{"formula": "O-vacancy–2H complex near the interface of an orthorhombic Hf0.5Zr0.5O2(100) layer on amorphous SiO2", "case": "5.9 Å into the orthorhombic Hf0.5Zr0.5O2 from interface 1", "xc": "r2SCAN", "remark": "one site in one model; one charge is only metastable; a broken-symmetry spin state; the same calculation in HSE06 missed its lab check", "position of the -1/-2 level above the valence-band top of orthorhombic Hf0.5Zr0.5O2 [eV]": 4.49, "position of the -2/-3 level above the valence-band top of orthorhombic Hf0.5Zr0.5O2 [eV]": 4.61}
{"formula": "interstitial H near the orthorhombic Hf0.5Zr0.5O2(100)/amorphous Al2O3 interface", "case": "0.9 Å into the orthorhombic Hf0.5Zr0.5O2 from interface 2, bonded to 1 O at charge +1, bonded to 1 Al + 1 Hf + 1 Zr at charge -1", "xc": "r2SCAN", "remark": "one site in one model; a metastable level in HSE06; the H stays a proton, with its electrons on the stack's own atoms; the same calculation in HSE06 missed its lab check", "position of the +1/0 level above the valence-band top of orthorhombic Hf0.5Zr0.5O2 [eV]": 4.20, "position of the 0/-1 level above the valence-band top of orthorhombic Hf0.5Zr0.5O2 [eV]": 1.53}